{"compound": "La2Pd2Te", "space_group": "P4/mbm", "method": "r2SCAN+rVV10", "compression modulus [GPa]": 80}
{"compound": "Tutton salt Tl2Zn(SeO4)2·6H2O", "method": "r²SCAN", "compression modulus [GPa]": 27}
{"compound": "ordered MgTe0.75Se0.25", "space_group": "P-4m2", "method": "r2SCAN+rVV10", "compression modulus [GPa]": 41}
{"compound": "CaAu2Zn6", "space_group": "P4/mmm", "method": "r²SCAN", "compression modulus [GPa]": 84}
{"compound": "Co2FeGe", "space_group": "P4/mmm", "method": "r²SCAN", "compression modulus [GPa]": 198}
{"compound": "Ba3ZrS5", "space_group": "I4/mcm", "method": "r2SCAN+rVV10", "compression modulus [GPa]": 41}
{"compound": "zirconium tetrachloride (ZrCl4)", "space_group": "Pca2_1", "method": "r2SCAN+rVV10", "compression modulus [GPa]": 13}
{"compound": "C8H13Br2NO4", "space_group": "P2_1", "method": "r2SCAN+rVV10", "compression modulus [GPa]": 12}
{"compound": "In2TaNb2S6", "space_group": "R32", "method": "r2SCAN+rVV10", "compression modulus [GPa]": 38}
{"compound": "C10H13NOS", "space_group": "P-1", "method": "r2SCAN+rVV10", "compression modulus [GPa]": 11}
{"compound": "RhSnTe", "space_group": "P2_1/c", "method": "r²SCAN", "compression modulus [GPa]": 102}
{"compound": "SbNSe", "space_group": "P2_1/c", "method": "r2SCAN+rVV10", "compression modulus [GPa]": 8}